Computed values

orthorhombic CaMg2F6 (Pnma) was studied in r2SCAN+U, scaled to measurement, where its Mn²⁺ luminescence energy from r2SCAN+U equals 2.48 eV. Within r2SCAN+U, scaled to measurement, cubic Cs2Mg2W3O12 (P213) is found to have a Mn²⁺ luminescence energy from r2SCAN+U of 1.75 eV.